{"compound": "Cl6InScTl2", "space_group": "R3", "system": "-3% [1-100] uniaxial strain", "method": "MACE-MPA-0 (machine-learned potential)", "E_strain [meV per atom]": 1.149, "uniaxial stress (+ tensile, − compressive) [GPa]": -0.344}
{"compound": "Si5Sn", "space_group": "Imm2", "method": "DFT-PBEsol", "formation energy per atom [eV/atom]": 0.07}
{"compound": "Cd2HgZn3S6", "space_group": "P3m1", "method": "GLLB-SC", "calculated bandgap energy [eV]": 1.91}
{"compound": "AgCu2SbTe4", "space_group": "I-42m", "method": "TASK", "density of states N(E) averaged over approximately E_F ± 0.2 eV [states/eV per atom]": 0.158}
{"compound": "AgCu2Ir", "space_group": "Pmm2", "method": "mBEEF", "density of states N(E) averaged over approximately E_F ± 0.2 eV [states/eV per atom]": 0.734, "mean Fermi velocity ⟨v_F⟩ [10⁵ m/s]": 3.558}
{"compound": "La6N4STe", "space_group": "C2/m", "method": "MACE-MPA-0 (machine-learned potential)", "formation energy per atom [eV/atom]": -1.52}
{"compound": "NaLi2Zr3Rh3Sn3", "space_group": "Imm2", "system": "at 12 GPa", "method": "DFT-PBEsol", "remark": "without LO-TO splitting", "highest Γ-point phonon frequency [cm^-1]": 433}
{"compound": "CuMoTiZr", "space_group": "F-43m", "method": "DFT (LDA)", "formation energy per atom [eV/atom]": -0.08}
{"compound": "MoS3Se5W3", "space_group": "P3m1", "system": "-2% biaxial strain parallel to (0001)", "method": "r2SCAN+D3(BJ)", "calculated bandgap energy [eV]": 0.82}
{"compound": "zinc-blende ZnSe", "space_group": "F-43m", "system": "+4.5% uniaxial strain along [110], other dimensions held", "method": "r2SCAN+D3(BJ)", "calculated smallest direct gap [eV]": 1.671, "experiment": "unstrained ZnSe (zincblende, F-43m): band gap 2.82 eV (0 K)"}
{"compound": "SrRhSi", "space_group": "P4/nmm", "method": "r2SCAN+rVV10", "formation energy per atom [eV/atom]": -0.83}
{"compound": "Ga3Al2BAs6", "space_group": "P3m1", "system": "+1.6% biaxial strain in the (0001) plane", "method": "CAM-B3LYP", "cell volume per atom [Å³ per atom]": 21.9}
{"compound": "Ba2O6YZr", "space_group": "C2/m", "system": "+1.2% biaxial strain parallel to (001)", "method": "DFT-PBEsol", "lowest ω_opt(Γ) (< 0 if imaginary) [cm^-1]": 43.28}
{"compound": "GeIr4Si", "space_group": "P4mm", "method": "vdW-DF3-opt2", "density of states N(E) averaged over approximately E_F ± 0.2 eV [states/eV per atom]": 1.069}
{"compound": "Al3Ga3S3Se2Te", "space_group": "P31m", "method": "r2SCAN+D3(BJ)", "cell volume per atom [Å³ per atom]": 24.3}
{"compound": "ClLaPbS2", "space_group": "P21/m", "method": "DFT-PBEsol", "remark": "doubtful", "hole effective mass (harmonic mean over directions) [mₑ]": 1.224}
{"compound": "BeHgS2", "space_group": "Cm", "system": "-0.75% biaxial strain parallel to (001)", "method": "PET-OMat-S (machine-learned potential)", "E_strain [meV per atom]": 0.754, "⟨σ_∥⟩ (tension positive) [GPa]": -0.801}
{"compound": "Fe3Rh2", "space_group": "I4/mmm", "method": "DFT-r2SCAN", "ρ [g/cc]": 9.465, "average nearest-neighbor distance [Å]": 2.554, "unit cell dimension a [Å]": 2.953, "unit-cell edge length c [Å]": 15.02, "⟨d⟩ from the Fe site to its 12 NNs [Å]": 2.693}
{"compound": "MoRu6W", "space_group": "P-6m2", "method": "PET-MAD-S 1.6 (machine-learned potential)", "G_Hill [GPa]": 119.2, "VRH Young's modulus [GPa]": 309.6, "single-crystal elastic constant C11 [GPa]": 397.4, "single-crystal elastic constant C12 [GPa]": 184.8, "single-crystal elastic constant C13 [GPa]": 159.2, "single-crystal elastic constant C33 [GPa]": 514.7}
{"compound": "GeITe", "space_group": "P-1", "method": "HSE06+D3(BJ)", "calculated bandgap energy [eV]": 0.63}
{"compound": "Al4N3P", "space_group": "P-43m", "system": "at 8 GPa", "method": "revPBE0", "remark": "doubtful", "calculated smallest direct gap [eV]": 1.364}
{"compound": "HKSe", "space_group": "Ama2", "method": "DFT-PBEsol", "remark": "doubtful", "hole effective mass (harmonic mean over directions) [mₑ]": 2.490}
{"compound": "Zn3Se2Te", "space_group": "I-4m2", "method": "PET-OMat-S+D3(BJ) (machine-learned potential)", "formation energy per atom [eV/atom]": -0.55}
{"compound": "CCl2F2", "space_group": "Fdd2", "system": "external pressure of 6 GPa", "method": "HSE06+D3(BJ)", "remark": "without LO-TO splitting", "highest Γ-point phonon frequency [cm^-1]": 1181}